DFT results

MgMnTiS4 (Imma) by HSE => calculated band gap 0.0 eV
Gd3Ag3Ge2Si (P-62m) by r²SCAN => calculated band gap 0.0 eV